reaction Zn(C2H5)(acac)* → Zn(acac)* + C2H5* on Cu(111), acac: acetylacetonate by harmonic transition-state theory on r2SCAN+rVV10//rev-vdW-DF2 (remark: the same calculation in rev-vdW-DF2 missed its lab check on barriers) → base-10 logarithm of the forward reaction rate constant in s⁻¹ at 200 °C 9.3, base-10 logarithm of the forward reaction rate constant in s⁻¹ at 300 °C 9.9, base-10 logarithm of the forward reaction rate constant in s⁻¹ at 400 °C 10.3, 300 °C reverse rate constant per site at unit coverages, log10(k/s⁻¹) 10.0, log10 γ at 300 °C, γ = reaction probability per gas-surface collision 0.0
aqueous reaction of NH3 with SiF3–NHSiH3 (a molecular model of silicon nitride) to cleave the Si–N linkage, 3 further explicit waters, etchant at 1 mol/L, associative path by r2SCAN-D4/SMD//B3LYP-D4 (remark: this method missed its lab check; ωB97M-V's Si-N barriers are far below those from measured etch rates) → largest free energy barrier at 25 °C measured from the reactants or any preceding minimum 53.1 kJ/mol, log10 of the Eyring rate constant per bond (s⁻¹) at 25 °C and 1 M etchant 3.5